Computed values

According to Boltzmann equation in the hybrid HSE06, pyrochlore Y2Ge2O7 (space group Fd-3m) has a relative coherence contribution to the lattice thermal conductivity at 300 K (BTE, HSE06) of 9.38 %, a lattice thermal conductivity anisotropy ratio κ_max/κ_min at 300 K (BTE, HSE06) of 1.00, a HSE06-BTE phonon thermal conductivity at 300 K, minimised over all directions of 6.54 W/mK, a phonon ⟨Γ/ω⟩ at 300 K (HSE06, BTE) of 2.60 % and a HSE06 lattice thermal conductivity κ_lat at 300 K, averaged over x, y and z of 6.54 W/mK.